Compound & System & Theory & Remark & Harmonic wavenumber of the O–H stretching mode [cm^-1] & O–H bond distance [Å] & Bader charge on H [e] \\
\hline
H interstitial in 1:4:1 (In:Ga:Zn) amorphous In-Ga-Zn oxide & charge +1, as a hydroxyl whose O is bonded to Ga at 1.84 Å, Zn at 1.93 Å, with the next O 1.61 Å from H & DFT (r2SCAN) & a learned potential made the glass; this method's wavenumbers just missed their lab check & 3064 & 0.993 & 0.64 \\